MgPtAl (space group P4/nmm)
functional: DFT-r2SCAN
width of the energy window where the principal components of Re ε differ in sign: 0.00 eV
chroma C*: 7
CIE 1976 lightness (L*): 89
a* (redness/greenness): 0.00
color coordinate b*: 7
plasma energy (minimum over polarisation directions): 6.01 eV

HfRuP (space group Pnma)
functional: DFT-r2SCAN
width of the energy window where the principal components of Re ε differ in sign: 0.00 eV
chroma C*: 4
CIE 1976 lightness (L*): 77
a* (redness/greenness): 3
color coordinate b*: 2
plasma energy (minimum over polarisation directions): 2.59 eV